Computed values

Sc5Ga5Al2 (space group C2/m) was studied in r2SCAN meta-GGA, where its absorption of a small sphere in water (400 to 700 nm) equals 14 μm²/μm³ and its absorption of a small sphere in water (700 to 1350 nm) equals 5.6 μm²/μm³.
Within r2SCAN meta-GGA, Ca2NiPt4Sn3 (space group P-4m2, tetragonal) is found to have a plasma frequency of 3.56 eV, a rms Fermi velocity of 4.73 ×10⁵ m/s, a resistivity times mean free path of 19.2 ×10⁻¹⁶ Ω m², a lowest plasma frequency of 2.63 eV, a highest plasma frequency of 3.95 eV and a resistivity times mean free path along best axis of 15.7 ×10⁻¹⁶ Ω m².
Within r2SCAN meta-GGA, La2Ni3Si5 (space group Ibam, orthorhombic) is found to have a states at the Fermi level per eV per atom of its element (La 5d) of 0.28, a states at the Fermi level per eV per atom of its element (La 4f) of 0.074, a states at the Fermi level per eV per atom of its element (Ni 3d) of 0.33 and a states at the Fermi level per eV per atom of its element (Si 3p) of 0.19.
Cu5Ge2 (space group R3m, rhombohedral) was studied in r2SCAN meta-GGA, where its states at the Fermi level per eV per atom of its element (Cu 3d) equals 0.11, its states at the Fermi level per eV per atom of its element (Ge 4s) equals 0.069 and its states at the Fermi level per eV per atom of its element (Ge 4p) equals 0.49.
PdV2O6 (space group C2/m) was studied in r2SCAN meta-GGA, where its mean electron mass equals 1.60 m_e.
MnPd2Pt9 (space group P4/mmm, tetragonal) was studied in r2SCAN meta-GGA, where its mean Bader basin volume (Mn) equals 9.4 Å³, its mean Bader basin volume (Pd) equals 13.5 Å³ and its mean Bader basin volume (Pt) equals 16.1 Å³.
Within r2SCAN meta-GGA, Ba2NiCoN2 (space group Pmmm) is found to have a log moment slope with log volume of 0.84 and a hydrostatic bulk modulus of 91.1 GPa.
Within r2SCAN+SOC, C18H14N4O2 (space group P-1) is found to have a valence spin splitting of 0.00 meV, a valence spin splitting coefficient α of 0.00 eV Å, a conduction spin splitting of 0.00 meV and a conduction spin splitting coefficient α of 0.00 eV Å.
Co4Ni8Pt (space group C2/m, monoclinic) was studied in r2SCAN meta-GGA, where its elastic constant (C46) equals -8.7 GPa.
Within r2SCAN meta-GGA, La2CoAuC (space group P4/mmm, tetragonal) is found to have an electrons per atom (filled shells, Au 5d) of 9.6, a band centre from the Fermi level (filled shells, Au 5d) of -4.89 eV, an electrons per atom (filled shells, C 2p) of 3.3 and a band centre from the Fermi level (filled shells, C 2p) of -2.99 eV.
Within r2SCAN meta-GGA, MgHf2Zr2 (space group Cmcm, orthorhombic) is found to have a states at Fermi level with spin-orbit coupling of 0.68 per eV per atom and a cohesive energy with spin-orbit coupling of 4.95 eV/atom.
Ba3GaPu2O9 (space group P-3m1, trigonal) was studied in r2SCAN meta-GGA, where its states at Fermi level with spin-orbit coupling equals 0.33 per eV per atom.